formula	symmetry	theory	bulk modulus [GPa]
K2Ta4O11	#167	r2SCAN meta-GGA	189